Q: What does RPBE//rev-vdW-DF2 give for the surface dissociation step H2O* + * → OH* + H* on Hf/N-terminated HfN(100) (remark: not checked against measurements)?
A: The energy of reaction with all species adsorbed separately is -1.49 eV.

Task: estimate the r2SCAN+rVV10//rev-vdW-DF2 result for the reaction CH3OH* → CH3* + OH* on Ir(100) (remark: not checked against measurements).
Answer: energy of reaction with all species adsorbed separately -0.88 eV

Task: estimate the rev-vdW-DF2 result for the reaction Rh(MeCp)(chd)* + H* → Rh(chd)* + MeCpH* on Rh(100) (MeCpH: 1-methylcyclopentadiene, chd: 1,3-cyclohexadiene) (remark: this method puts whole depositions too far uphill; an adsorbed state has a lower form, perhaps behind a barrier).
Answer: energy of reaction with all species adsorbed separately -2.19 eV

Task: estimate the r2SCAN+rVV10//rev-vdW-DF2 result for Al(N(CH3)2)3* + NiCl2* → Al(N(CH3)2)3Cl* + NiCl* on the Al-terminated Ni2Al3(10-11) surface (remark: this method puts whole depositions too far uphill).
Answer: energy of reaction with all species adsorbed separately 0.12 eV

Q: What does rev-vdW-DF2 give for the reaction CH3OH* → CH3O* + H* on Mo(110) precovered with 1.1 PhMe per nm² (1.75 nm² cell) (remark: not checked against measurements)?
A: The energy of reaction with all species adsorbed separately is -1.62 eV.

Q: What does RPBE//rev-vdW-DF2 give for the elementary step CH3NC(CH3)NCH2O* + * → CH3NC(CH3)NCH2* + O* on Cu(111) (remark: not checked against measurements)?
A: The energy of reaction with all species adsorbed separately is 0.84 eV.

Task: estimate the optB88-vdW//rev-vdW-DF2 result for the CH2C(O)CHC(O)O* + O* → CHC(O)CHC(O)O* + OH* step on the (111) surface of Pt (remark: not checked against measurements).
Answer: energy of reaction with all species adsorbed separately 0.39 eV

Q: What does r2SCAN on r2SCAN+rVV10 geometries give for the reaction Ga-O + H2S → Ga-SH + H-O of one molecule with one Ga-O bond in amorphous-phase Ga2O3 (at one 2.01 Å bond picked as typical, with the attacked Ga bonded to 6 O, and the leaving O to 3 Ga at angles of 107° and 131° to the bond) (remark: the same calculation in r2SCAN+rVV10 missed its lab check on reaction energies; a learned potential made the glass; other bonds change too; the search is unsure in glasses with a metal)?
A: The energy of reaction from the separated gas molecule and glass, negative when energetically favored is 1.64 eV.

Q: What does rev-vdW-DF2 give for the reaction HCl* → Cl* + H* on Ni-terminated δ-Ni2Si(100) (axes b < a < c) precovered with 5.7 Cl per nm² (1.05 nm² cell) (remark: not checked against measurements; an adsorbed state may be short-lived)?
A: The energy of reaction with all species adsorbed separately is -0.47 eV.

Task: estimate the RPBE//rev-vdW-DF2 result for the decomposition of CH3CNCH3* into CH3CNCH2* and H* over Ni/Si-terminated NiSi(010) (lattice constants ordered b < a < c) (remark: not checked against measurements).
Answer: energy of reaction with all species adsorbed separately 0.45 eV

Q: What does RPBE//rev-vdW-DF2 give for PF* + * → F* + P* on Al/Ru-terminated RuAl(110), with * a surface site (remark: not checked against measurements)?
A: The energy of reaction with all species adsorbed separately is -0.35 eV.

Q: What does r2SCAN+rVV10//rev-vdW-DF2 give for the reaction SiCH3(a) → CH3(a) + Si(a) on Mo5Si3(110) (Si termination) (remark: not checked against measurements)?
A: The energy of reaction with all species adsorbed separately is 0.59 eV.